DFT results

InGaZnO4 (amorphous, low density, 4.75 g/cm³), O atom (bonded to 2 Ga and 1 Zn; 3.45 Å from the defect) at an O vacancy holding two H (charge +2; as one H on metal and a hydroxyl; the missing O was bonded to 1 Ga and 2 Zn; nearest metals Ga at 1.8 Å, Zn at 2.5 Å, Zn at 2.8 Å, In at 3.1 Å and Ga at 3.7 Å) / LAK on r2SCAN geometries (remark: such values missed their lab check; a learned potential made the glass) / ¹⁷O QCC (C_Q) 4.94 MHz